First-principles data

| Formula | Symmetry | Functional | Result |
|---|---|---|---|
| BaPdScSe3 | P2_1/m | r²SCAN+rVV10 | partial DOS of Ba 5d states at EF per eV and Ba atom 0.093; partial DOS of Pd 4d states at EF per eV and Pd atom 1.08; partial DOS of Sc 3d states at EF per eV and Sc atom 0.14; partial DOS of Se 4p states at EF per eV and Se atom 0.40 |
| ScIr2In | P4/mmm | r²SCAN | Fermi-level density of states g(EF) in the presence of SOC 0.19 per eV per atom |
| Y5AsS4 | Immm | r²SCAN | mean Bader atomic volume of yttrium 15.4 Å³; mean Bader atomic volume of arsenic 31.6 Å³; mean Bader atomic volume of sulfur 27.5 Å³ |
| Fe2Co4Ge2C | I4/mmm | r²SCAN | EFG Vzz (Fe) -8.28 ×10²¹ V/m²; asymmetry parameter of the electric field gradient at Fe 0.00; EFG Vzz (Co) -3.63 ×10²¹ V/m²; asymmetry parameter of the electric field gradient at Co 0.09; Co quadrupolar coupling constant CQ (absolute value) 36.9 MHz; highest nuclear quadrupole resonance frequency of cobalt 7.89 MHz |
| MgAl2Te2Se2 | P1 | r²SCAN+rVV10 | modulus of elasticity in shear 18.6 GPa; E-modulus 47.5 GPa; Poisson coefficient 0.27; mass per unit volume 4.07 g/cm³; inverse volume compressibility 34.6 GPa; universal anisotropy factor AU 1.5 |
| ZrZnSi | P-6m2 | r²SCAN | optical dielectric constant (real part, 633 nm) 6.1; imaginary permittivity ε″ at 633 nm 20 |
| Nb2RhPt | P4/mmm | r²SCAN | mean Bader atomic volume of niobium 13.4 Å³; mean Bader atomic volume of rhodium 17.0 Å³; mean Bader atomic volume of platinum 19.8 Å³ |
| Ba3GeCl2 | Immm | r²SCAN+rVV10 | average Bader charge of Ba 1.30 e; average Bader charge of Ge -2.09 e; average Bader charge of Cl -0.91 e |
| AgCuP2O6 | C2/c | r²SCAN | average Bader charge of Ag 0.74 e; average Bader charge of Cu 0.77 e; average Bader charge of P 3.86 e; average Bader charge of O -1.54 e |
| C4H10I3NZr | P-1 | r²SCAN+rVV10 | elastic constant C24 0.2 GPa; elastic constant C25 -0.3 GPa; elastic constant C26 -0.1 GPa; elastic constant C34 1.6 GPa; elastic constant C35 -2.8 GPa; elastic constant C36 -0.4 GPa |
| TiNi4Ga3 | P4/mmm | r²SCAN | absorptive part ε2 of the interband dielectric function averaged from 800 to 2500 nm 24 |
| LiGaSi2O6 | C2/c | r²SCAN | hole effective mass along [001] 2.9 mₑ; hole effective mass along [010] 3.2 mₑ; effective mass of holes normal to the (100) plane 28 mₑ |